We ran RPA+rSE@PBEsol//r2SCAN+rVV10 on GaMe3 adsorbed on hydroxylated monoclinic ZrO2(-111), with 4.5 bridging OH per nm² (molecular adsorption, coverage 0.75 nm⁻²) (remark: not checked against measurements; a bond of the surface opens) and found that its E_ads (negative for stable adsorption) is -1.27 eV. When SiH3I/C49-TiSi2(021) (Si-terminated, a < c < b) is calculated with rev-vdW-DF2 (remark: this method missed its lab check; some starts fell apart, so it may be short-lived), the adsorption energy (negative values indicate binding) is -0.40 eV and the formation energy relative to SiH4(g), HI(g) and H2(g) is -1.05 eV. When adsorbed BH3 on Ru(10-11) is calculated with optB88-vdW//rev-vdW-DF2 (remark: the same calculation in rev-vdW-DF2 missed its lab check), the adsorption energy (negative values indicate binding) is -2.79 eV. We ran rev-vdW-DF2//r2SCAN+rVV10 on hydroxylated α-Al2O3(0001) (15.3 bridging OH per nm²) with adsorbed CF3I (molecular adsorption, coverage 0.73 nm⁻²) (remark: not checked against measurements) and found that its E_ads (negative for stable adsorption) is -0.53 eV. We ran RPBE-D3//r2SCAN+rVV10 on SiH2(NMe2)2 adsorbed on bare Ge(100), with buckled dimers (p(2×2)) (molecular adsorption, coverage 0.78 nm⁻²) (remark: the same calculation in r2SCAN+rVV10 missed its lab check) and found that its E_ads (negative for stable adsorption) is -0.96 eV. When CH3CH(CH3)NCH2 on the mixed nickel/silicon-terminated NiSi (111) surface is calculated with optB88-vdW//rev-vdW-DF2 (remark: the same calculation in rev-vdW-DF2 missed its lab check), the adsorption energy (negative values indicate binding) is -2.51 eV and the formation energy relative to CH4(g), NH3(g) and H2(g) is 1.61 eV. We ran rev-vdW-DF2 on bis(bis(trimethylsilyl)amido)tin adsorbed on bare Cu(111) (molecular adsorption, coverage 0.67 nm⁻²) (remark: the same calculation in r2SCAN+rVV10 missed its lab check) and found that its E_ads (negative for stable adsorption) is -1.82 eV. We ran optB88-vdW//rev-vdW-DF2 on adsorbed NH3 on Co(0001) (remark: the same calculation in rev-vdW-DF2 missed its lab check) and found that its adsorption energy (negative values indicate binding) is -0.90 eV. When bis(1-dimethylamino-2-methyl-2-propoxo)nickel adsorbed on α-cristobalite SiO2(101) with 4.9 single silanols per nm² (molecular adsorption, coverage 0.61 nm⁻²) is calculated with ωB97M-V//r2SCAN+rVV10 (remark: the same calculation in r2SCAN+rVV10 missed its lab check), the E_ads (negative for stable adsorption) is -1.86 eV. When HNMe2 adsorbed on bare rutile SnO2(110) (molecular adsorption, coverage 0.78 nm⁻²) is calculated with rev-vdW-DF2//r2SCAN+rVV10 (remark: depends on the slab's thickness), the E_ads (negative for stable adsorption) is -2.12 eV. We ran vdW-DF2 on tBuNH2 adsorbed on TiN(111), with a full layer of NH in the places of the next N (molecular adsorption, coverage 1.08 nm⁻²) (remark: not checked against measurements; an idealized termination) and found that its E_ads (negative for stable adsorption) is -0.39 eV. We ran RPBE on atomic oxygen on the bare Nb(110) surface (adsorbate density 0.81 nm^-2) (remark: the same calculation in r2SCAN+rVV10 missed its lab check) and found that its E_ads (negative for stable adsorption) is -7.38 eV and its ΔE_ads relative to ½ O2(g) is -4.48 eV.